First-principles data

[PBEsol] hexagonal Zr2Ta3Ir [P63/mmc]: elastic stiffness c33 = 302.5 GPa, elastic stiffness c44 = 81.69 GPa, polycrystalline Poisson's ratio ν (Hill average) = 0.319, longitudinal acoustic velocity (polycrystalline average) = 4.692 km/s, aggregate shear-wave velocity VS = 2.421 km/s, Debye temperature from elastic constants = 303.0 K